First-principles data

amorphous In-Ga-Zn oxide (In:Ga:Zn = 1:2:1), Ga atom (neighbours O at 1.79, 1.80, 1.88 and 1.90 Å; nearest metal Ga at 3.12 Å; 2.42 Å from the defect) at interstitial H (charge +1; as a hydroxyl; nearest metals Ga at 2.4 Å, Ga at 2.5 Å, Zn at 2.9 Å, In at 3.1 Å and Ga at 3.2 Å) by LAK on r2SCAN geometries (remark: such values missed their lab check; a learned potential made the glass) → quadrupole coupling C_Q of ⁷¹Ga 14.8 MHz, field-gradient asymmetry η 0.85
monoclinic O2Zr, point defect Sn_Zr, charge -1, spin 1/2, about C1 symmetry, nucleus: O with 3 Zr at 2.12 to 2.21 Å, 2.53 Å from the atom with the most spin by r2SCAN on HSE06 geometries (remark: this charge is never the stable one; in a test radical the isotropic part was over 25% off the all-electron value) → isotropic ¹⁷O hyperfine coupling a -31.9 MHz, axial ¹⁷O hyperfine coupling b (A∥ = a + 2b) -5.14 MHz
a-InGaO (In:Ga = 1:1), O atom (bonded to 2 In and 1 Ga; 2.60 Å from the defect) at interstitial H (charge -1; as H on metal; nearest metals In at 1.8 Å, In at 2.1 Å, In at 3.1 Å, Ga at 3.3 Å and Ga at 3.3 Å) by r2SCAN (remark: not checked against measurements; a learned potential made the glass; usually not the lowest form at this charge; includes a lasting rearrangement of the glass; without the cell's charged background, about 0.2 eV higher per unit of positive charge; with the core hole its sign may differ) → initial-state O 1s binding-energy shift (relative to its element's mean in the defect-free film) -0.45 eV, initial-state O 1s binding-energy shift (relative to the same atom without the defect) -0.02 eV
aqueous cleavage of the Si-Sb bond of SiH2(OH)-SbH2 (a cluster model of antimony-doped silicon) by water (helped by NH3), 3 extra explicit H2O, [etchant] = 1 M, direct, adduct-free alternative to the lowest pathway found by r2SCAN-D4/SMD//B3LYP-D4 (remark: this method missed its lab check) → Gibbs energy barrier at 25 °C (largest rise from the reactants or any minimum reached first) 57.5 kJ/mol
CTi (211) (Fm-3m), 15.9 Å slab, relaxed in the 1×1 cell, a cut that shares one atomic plane's atoms between the two sides, with C outermost on one side and Ti on the other by r2SCAN (remark: may depend on the slab's thickness; r2SCAN probably overstates the clean faces' magnetism; the clean faces are a reconstruction, which may need heat to form) → work function (on the side cut with C outermost) 4.68 eV, work function (on the side cut with Ti outermost) 3.32 eV
lone Pd adatom at a square-microfaceted A step on Au(111) by transition-state theory on r2SCAN+rVV10 (remark: this method missed its lab check on barriers; the prefactor is assumed, and may be tenfold off) → rate per path of descending the step by exchange (25 °C) 1.9e+09 s⁻¹, rate per path of descending the step by exchange (100 °C) 7.3e+09 s⁻¹, rate per path of descending the step by exchange (250 °C) 3.3e+10 s⁻¹
β-N4Si3, point defect Nb_Si, charge -1, spin 1, about Cs symmetry, nucleus: Si with 4 N at 1.67 to 1.73 Å, 3.18 Å from the atom with the most spin by PBEsol on HSE06 geometries → net spin on the atom (in its Voronoi cell) 0.012 electrons
amorphous indium gallium zinc oxide with an atomic ratio of In:Ga:Zn = 1:4:1, nearest metal to an H on metal at interstitial H (charge -1) by LAK ΔSCF on r2SCAN geometries (remark: not checked against measurements; a learned potential made the glass; without the cell's charged background, about 0.2 eV higher per unit of positive charge; some sites include a lasting rearrangement of the glass; most sites probably have a lower form) → core-level Ga 2p binding-energy shift (relative to its element's mean in the defect-free film, mean over 21 sites where that is Ga) -0.34 eV, core-level Ga 2p binding-energy shift (relative to its element's mean in the defect-free film, lowest of 21 sites where that is Ga) -0.95 eV, core-level Ga 2p binding-energy shift (relative to its element's mean in the defect-free film, highest of 21 sites where that is Ga) 0.19 eV, core-level Ga 2p binding-energy shift (relative to its element's mean in the defect-free film, mean over the 7 sites where it's bonded to 3 O and 1 H) -0.26 eV, core-level Ga 2p binding-energy shift (relative to its element's mean in the defect-free film, mean over the 10 sites where it's bonded to 4 O and 1 H) -0.36 eV, core-level Ga 2p binding-energy shift (relative to its element's mean in the defect-free film, mean over the 4 sites where it's bonded to 5 O and 1 H) -0.40 eV
hydroxylated (001) surface of monoclinic HfO2 with 7.6 bridging OH groups per nm², surface Hf atom (bonded to 6 O, and to O of the adsorbate; 1.1 Å below the adsorbate-free surface's top heavy atom) beside intact adsorbed HCOOH, coverage 0.95 × 10¹⁴ cm⁻² by r2SCAN+rVV10 (remark: at best metastable, as a reacted form is lower) → shortest bond length Hf-O 1.99 Å, longest bond length Hf-O 2.24 Å, bond length Hf-O (to the adsorbate) 2.32 Å
aqueous conversion of [Ca(HSO4)(H2O)7]⁺ (square antiprismatic, singlet, ligand bound by 1 sulfuryl O, protonated at sulfuryl O) to [Ca(HSO4)(H2O)5]⁺ (pentagonal bipyramidal, singlet, ligand bound by 2 sulfuryl O, protonated at sulfuryl O), balanced by liquid water; ligand, in any protonation state: sulfate by PBE0-D3(BJ)/SMD//B3LYP-D4 with no outer waters (remark: not checked against measurements) → standard Gibbs energy change at 25 °C 1.4 kJ/mol
NiSi2 (Fm-3m), point defect Ge_Ni, chemical-potential range limited by precipitation of the pure elements or by vacancies forming spontaneously, without other compounds as competing phases by r2SCAN (remark: not checked against measurements) → solution energy (Ni-rich, Ge from bulk Ge) 3.64 eV, solution energy (Si-rich, Ge from bulk Ge) 3.30 eV
bixbyite In2O3 (Ia-3), Hf on In's site next to N on O's site, charge 0, on the In site with 6 O at 2.13 to 2.23 Å, atom: N with 1 Hf at 2.07 Å and 3 In at 2.13 to 2.20 Å, part of the defect by r2SCAN → Bader charge of N (ground state) -1.57 e